When the strontium titanium bromide SrTiBr6 [R-3m] is calculated with r²SCAN, the electron band mass is 2.90 m_e. When SnAsS3 [R-3] is calculated with mBEEF, the electron band mass is 0.55 m_e. We ran PBEsol on Zn3InAlSeS5 [R3] and found that its electron band mass is 0.21 m_e. We ran r²SCAN on the indium gallium aluminum arsenide InGaAl3As5 [R3m] and found that its electron band mass is 0.10 m_e. We ran PBEsol on the bismuth aluminum gallium oxide Bi2AlGaO6 [Cm] and found that its electron band mass is 0.35 m_e. When MgBiS2I [C2/m] is calculated with LDA, the electron band mass is 0.30 m_e. We ran r²SCAN+D3(BJ)-ATM on the indium gallium aluminum arsenide In2Ga2AlAs5 [Imm2] and found that its electron band mass is 0.06 m_e. When IrKRbCsBr6 [F-43m] is calculated with MS-PBEl, the electron band mass is 0.70 m_e. When Al4NP3 [Cm] is calculated with vdW-DF-cx (remark: doubtful), the electron band mass is 0.38 m_e. We ran r²SCAN+D3(BJ) on TiCsO6I [P312] and found that its electron band mass is 0.87 m_e. We ran PBEsol on TlLi2SbO4 [I-42m] and found that its electron band mass is 0.97 m_e. When ScSO [Cmce] is calculated with r²SCAN+rVV10 (remark: doubtful), the electron band mass is 0.72 m_e. When Zn2Cd2Mg2Se5S [C2] is calculated with optB88-vdW, the electron band mass is 0.12 m_e. We ran r²SCAN on GaAsS4 [I-4] and found that its electron band mass is 0.85 m_e. When In2Ag2S3Se [C2] is calculated with rev-vdW-DF2 (remark: doubtful: the gap is so narrow that the bands may be inverted), the electron band mass is 0.06 m_e. When Zn2ScSbSO5 [P1] is calculated with SCAN+rVV10, the electron band mass is 0.31 m_e. We ran LDA on the barium strontium scandium oxide Ba2SrSc4O9 [R-3m] (remark: doubtful) and found that its electron band mass is 0.66 m_e. We ran PBEsol on the tin mercury sulfide SnHg3S4 [P-43m] (remark: doubtful: the gap is so narrow that the bands may be inverted) and found that its electron band mass is 0.28 m_e. We ran TASK on Hg3Cd2SSe4 [R3m] and found that its electron band mass is 0.05 m_e. When the potassium silver gold chloride K3Ag2AuCl6 [C2/m] is calculated with PBEsol, the electron band mass is 0.64 m_e. When TeAsI [P63mc] is calculated with LDA, the electron band mass is 0.19 m_e. We ran r²SCAN on Cs6OTe2 [P-3m1] and found that its electron band mass is 0.37 m_e. We ran PBEsol on Cu2CdSiSSe3 [Cm] and found that its electron band mass is 0.09 m_e. When ZnLiSbO4 [I-4] is calculated with r²SCAN, the electron band mass is 0.42 m_e. We ran r²SCAN on Zn7S6Se [R3m] and found that its electron band mass is 0.18 m_e. When the beryllium cadmium selenide BeCdSe2 [I-42d] is calculated with PBEsol, the electron band mass is 0.16 m_e. We ran PBEsol on the calcium beryllium fluoride CaBeF4 [I41/a] and found that its electron band mass is 0.56 m_e. When Mg2SeTe [P4/mmm] is calculated with LAK, the electron band mass is 0.25 m_e. When Sr2Ca3Bi2O2 [P-4m2] is calculated with PBEsol, the electron band mass is 0.15 m_e. When the cesium mercury indium chloride CsHgInCl6 [P312] is calculated with r²SCAN, the electron band mass is 0.77 m_e. When Sc2B2O4SeS [Cm] is calculated with PBEsol, the electron band mass is 1.37 m_e. When BeLi2SiTe4 [I-4] is calculated with HSE06, the electron band mass is 0.59 m_e.